Computed values

YSc<sub>2</sub>GaN<sub>4</sub> (yttrium scandium gallium nitride) [Pm, no. 6]; HSE06; density 4.562 g/cm³; mean distance to the nearest neighbour 2.053 Å; lattice constant a 4.826 Å; lattice constant b 3.586 Å; lattice constant c 6.405 Å; β of the conventional cell 90.11 °